Crystal, System, Theory, Remark, Result
"m-ZrO2 (111) slab in vacuum (P21/c, 5 cation layers)", 1 HCl adsorbed on each surface per 49 Å² cell, LDA on r2SCAN+rVV10 geometries, not checked against measurements, "E_surf (mean of both faces, relative to the crystal and free HCl at 0 K) 0.83 J/m²; E − E_ref (ref.: bulk monoclinic P21/c with isolated HCl at 0 K) 255.7 meV per cation; average adsorption energy E_ads per HCl molecule, referenced to the clean slab (negative if favourable) -2.128 eV"
"slab model of the orthorhombic Pbcn HfO2 (110) surface (free-standing, 2 cation layers)", "orientation given in the axes of a 4.9 × 5.7 × 5.2 Å cell, both faces clean", PBEsol on r2SCAN+rVV10 geometries, not checked against measurements, E_surf (mean of both faces) 1.38 J/m²; excess energy over the monoclinic bulk crystal (space group P21/c) 975.9 meV per cation; energy of the uncleaved crystal above the bulk monoclinic phase (space group P21/c) 133.1 meV per cation; magnitude of the vacuum potential step across the slab 0.00 eV
"m-Hf0.5Zr0.5O2 (001) slab in vacuum (P21/c, 6 cation layers)", "alternating Hf and Zr planes, 4 H2O adsorbed per 27 Å² cell on each surface", r2SCAN on r2SCAN+rVV10 geometries, the same calculation in r2SCAN+rVV10 missed its lab check, "E_surf (mean of both faces, relative to the crystal and free H2O at 0 K) -0.89 J/m²; average adsorption energy E_ads per H2O molecule, referenced to the clean slab (negative if favourable) -1.064 eV"